First-principles data

Calculations on the etch step (*O)2SiCl2 + HCl(g) → (*O)SiCl3 + *OH (HCl breaking the Si-O back bond; once the site has reacted with 1 HCl) on amorphous SiO2 with a surface OH density of 4.1 nm⁻² (at the Si that starts bonded to O at 1.60, O at 1.61, Cl at 2.03 and Cl at 2.04 Å, whose 1.61 Å bond breaks, 1.45 nm² cell) with HSE06-D3(BJ)//r2SCAN+rVV10 (remark: r2SCAN+rVV10 missed its lab check on barriers; one patch of a glass that a learned potential made; one site of one small amorphous model; the surface is metastable, as it has a lower form) yield an E(TS) − E(adsorbed reactants) of 1.48 eV, an E_TS (relative to separated reactants) of 1.05 eV and a reverse barrier height of 1.18 eV.

Calculations on the reaction Ru(cymene)(chd) → Ru(cymene)* + chd (Ru(cymene)(chd) = (1,3-cyclohexadiene)(p-cymene)ruthenium) on β-Si3N4(0001) with mixed OH/NH termination (6.0 and 6.0 groups per nm², respectively) (1.50 nm² cell) with r2SCAN+rVV10 (remark: this method missed its lab check on barriers; a lower path may exist; from a constrained structure, not a true saddle; the slab has a lower form) yield an E_TS − E_IS, with the adsorbed state as initial state (IS) of 3.43 eV and an apparent activation energy relative to the separated reactants of 2.55 eV.

With HSE06-D3(BJ)//r2SCAN+rVV10, we obtain for the reaction SiCl2(g) + H* → SiHCl2* (insertion in a surface bond) at a surface Si atom on Si(001)-(2×1):H at an in-plane strain of −1.5% (2.29 nm² cell) (remark: not checked against measurements) a surface reaction barrier from the adsorbed reactant, E_act of 0.71 eV, a TS energy vs. separated reactants of -0.20 eV, an activation energy of the reverse reaction of 1.97 eV and an overall activation energy, largest rise from any state to a later one of 0.71 eV.

Calculations on the etch step (*Ge)GeCl3 → *GeCl + GeCl2(g) (GeCl2 leaving; once the site has reacted with 2 Cl2) on (100)-(2×1) Si0.5Ge0.5 with one Cl on each dimer atom (at a site where one Ge atom starts bonded to Cl at 2.17, Cl at 2.17, Cl at 2.18, Ge at 2.57 Å, 1.22 nm² cell) with HSE06-D3(BJ)//r2SCAN+rVV10 with a ωB97M-V cluster correction (remark: r2SCAN+rVV10 missed its lab check on barriers; a lower path may exist; includes the strain of a crowded layer; one random arrangement of the alloy) yield an energy barrier of 0.57 eV, an activation energy of the reverse reaction, measured from the adsorbed products of 0.89 eV and an overall energy barrier, desorption included (largest energy rise from any state to any later state) of 0.57 eV.